With ωB97M-V/SMD//B3LYP-D4, we obtain for Ge–Si bond scission in GeH(SiH3)2-SiH3, a molecular model of SiGe, via acidic hydrolysis with H3O⁺ in water (3 further explicit waters, etchant at 1 mol/L, direct path with no adduct) (remark: this method missed its lab check) an electronic energy of the pre-reaction complex with respect to the separated reactants of -22.2 kJ/mol, a relative electronic energy of the TS (Ge-O formation, Ge-Si cleavage, 2 H transfers) vs. separated reactants of 155.8 kJ/mol and a ΔE_el(separated reactants → product complex) of -4.8 kJ/mol. With RPBE//r2SCAN+rVV10, we obtain for the reaction O-H* + Ta(NMe2)5 → O-Ta(NMe2)4* + HNMe2 (first ligand exchange) on amorphous InGaZnO4 with 6.9 OH per nm² (1.16 nm² cell) (remark: not checked against measurements; one patch of a glass that a learned potential made) an E_ads of the unreacted molecule (negative = bound) of 1.09 eV. Calculations on a surface O atom (bonded to Si, and to Si of the adsorbate; level with the adsorbate-free surface's top heavy atom) beside the adsorbed product of the step O-SiH2(NHtBu)* + O3 → O-SiH(NHtBu)(OOOH)* (earlier: SiH2(NHtBu)2 binds at O-H and loses NHtBu as tBuNH2) on (101) face of alpha-cristobalite SiO2 carrying 4.9 hydroxyls per square nanometre as single silanols (coverage 0.61 per nm²) with r2SCAN+rVV10 (remark: the product may have lower forms) yield a length of the O–Si bond of 1.61 angstrom and an O(surface)-Si(adsorbate) bond distance of 1.61 angstrom. With RPBE//rev-vdW-DF2, we obtain for Ru(CO)4* dissociation into Ru(CO)3* and CO* on Ru(0001) with 7.9 preadsorbed NH per nm² (1.02 nm² cell) (remark: the layer rearranges into a higher form than its reference, and a lower one may exist; the top lies below the separated reactants or products) an apparent activation barrier, referenced to the gas-phase reactant of -1.10 eV. Calculations on the Al-N pair (Al_La–N_O) in hexagonal La2O3 [No. 164] (charge +4, at a 4-fold site of O, C1 symmetry, local vibrational mode: the 6th highest of 6) with DFT (r2SCAN) (remark: its lab check passed, but had no case like this) yield a Δω_harm (¹⁴N → ¹⁵N at the defect N) of -2.7 cm⁻¹. Calculations on the gas-phase dissociation MnCp(CO)(NCMe)⁻ (rearranged) → Mn(CO)(NCMe)⁻ + Cp (NCMe: acetonitrile) with ωB97M-V//ωB97X-D3(BJ) (remark: not checked against measurements; a ground state's spin is unsure; the ion may have a lower form; spin-contaminated) yield an energy change on dissociation at 0 K of 3.24 eV. With transition-state theory on r2SCAN+rVV10, we obtain for the etch step (*Ge)3GeBr + H2O(g) → (*Ge)3Ge(OH) + HBr(g) (H2O replacing Br) on Ge(111) with a full layer of Br, one on each top Ge atom (1.25 nm² cell) (remark: this method missed its lab check on barriers) a log10 of the gas-surface reaction rate per open site in s⁻¹ at 1 Torr and 25 °C, gas phase as the initial state of -17.3, a log10 of the gas-surface reaction rate per open site in s⁻¹ at 1 Torr and 250 °C, gas phase as the initial state of -9.4, a log10 of the gas-surface reaction rate per open site in s⁻¹ at 1 Torr and 600 °C, gas phase as the initial state of -5.1 and a log10 of the rate constant (s⁻¹) from the adsorbed state at 25 °C of -10.7. With optB86b-vdW on r2SCAN geometries, we obtain for Mn migration by the interstitial mechanism in VN [P-6m2] (remark: not checked against measurements; a lower path may be missing) a migration barrier E_m (∥ [001]) of 1.71 eV, an upper bound on the 3D migration barrier of 2.16 eV and a transition-state solution energy of Mn, highest saddle, vs. elemental bulk Mn of 9.29 eV. Calculations on an individual Ti adatom on Cu(110) at +3% (tensile) in-plane biaxial strain with r2SCAN+rVV10 (remark: this method missed its lab check on metal adatoms; the adatom is metastable, as it's lower once it enters or rearranges the surface) yield an E_b of the adatom relative to the free atom (negative = bound) of -4.079 eV. With DFT (r2SCAN), we obtain for an O atom (bonded to 3 In and 1 Zn; 2.81 Å from the defect) at an O vacancy holding one H (charge +1; as H on metal; the missing O was bonded to 1 In and 3 Zn; nearest metals In at 1.8 Å, Zn at 2.1 Å, Zn at 2.3 Å, Zn at 3.1 Å and Zn at 3.3 Å) in indium zinc oxide (amorphous, 1 In per 1 Zn) (remark: such values missed their lab check; a learned potential made the glass; includes a lasting rearrangement of the glass) a ¹⁷O quadrupolar coupling constant C_Q of 2.48 MHz and a η (EFG) of 0.14. Calculations on a Ga atom (bonded to 4 O; 3.41 Å from the defect) at interstitial H (charge -1; as H on metal; nearest metals Zn at 1.6 Å, In at 1.9 Å, Ga at 3.4 Å, Zn at 3.5 Å and Zn at 3.5 Å) in amorphous In-Ga-Zn oxide (In:Ga:Zn = 2:1:2) with LAK on r2SCAN geometries (remark: such values missed their lab check; a learned potential made the glass; usually not the lowest form at this charge; the sign means little, as η is near 1) yield a C_Q(⁷¹Ga) of 7.0 MHz. With PBEsol ΔSCF on HSE06 geometries, we obtain for a Si atom (bonded to 4 O at 1.57 to 1.73 Å; 2.1 Å from the defect's centre; 1.6 Å into the amorphous SiO2 from the interface) at an O vacancy (charge +2; 3.1 Å into the amorphous SiO2 from the interface) in a stack of amorphous Hf0.5Zr0.5O2 film on amorphous SiO2 (remark: atoms' shifts narrowly missed their lab check; one small model of the interface; includes a wider rearrangement of the stack; the frozen core made Si's shifts 12% too large in test molecules) a Si 2p binding energy shift with respect to the same atom without the defect of 0.35 eV, a ΔE_B^initial(Si 2p) vs. the same atom without the defect of 0.39 eV and a final-state (screening) contribution to the Si 2p binding energy shift relative to the same atom in the defect-free structure of -0.04 eV. Calculations on an O atom (bonded to 3 Al at 1.77 to 1.80 Å; 2.5 Å from the defect's centre; 3.7 Å into the amorphous Al2O3 from the interface) at interstitial O (charge -2; 2.8 Å into the amorphous Al2O3 from the interface) in a stack of amorphous Al2O3 film on amorphous InGa3Zn2O8 with HSE06 ΔSCF (remark: atoms' shifts narrowly missed their lab check; one small model of the interface; includes a wider rearrangement of the stack) yield an oxygen 1s binding energy minus its average over the interior of the amorphous Al2O3 lacking the defect of -1.50 eV. Calculations on interstitial Co in ZrSiO4 [I41/amd] with hybrid DFT (HSE06) (remark: a lower state may be missing; this method missed its lab check on levels) yield an emission linewidth at 300 K for electron capture by the +2 charge state of 0.68 eV. With HSE06 on r2SCAN geometries, we obtain for scandium-doped GaP (F-43m) with a dopant concentration of 7.7×10²⁰ atoms/cm³ (3.12% of the gallium replaced) (periodic array of neutral dopants, at the undoped r2SCAN lattice, no spin-orbit coupling) (remark: not checked against measurements) a host-band free-carrier count per dopant of 0.00, a calculated undoped host band gap of 2.262 eV and a calculated E_LUMO − E_HOMO of the doped cell over the sampled k-points of 2.236 eV. With DD-PBE0 on HSE06 geometries, we obtain for Ca on Al's site next to Li on Al's site in wurtzite AlN [P63mc] (charge 0, spin 1/2, about C1 symmetry, nucleus: Li with 4 N at 1.87 to 2.04 Å, part of the defect, 2.04 Å from the atom with the most spin) (remark: the sign means little, as η is near 1) a ⁷Li quadrupolar coupling constant C_Q of 0.41 MHz.